DFT results

When BF3 adsorbed on fluorinated bixbyite In2O3(111), with 3.4 bridging F per nm² (coverage 0.56 per nm², intact) is calculated with r2SCAN+rVV10 (remark: not checked against measurements), the electronic adsorption energy ΔE_ads, exothermic negative is -1.88 eV.
We ran rev-vdW-DF2 on O2 adsorbed on the bare (111) facet of Au (coverage 0.86 per nm², intact) (remark: the same calculation in r2SCAN+rVV10 missed its lab check; the real surface's reconstruction is left out) and found that its electronic adsorption energy ΔE_ads, exothermic negative is -0.11 eV.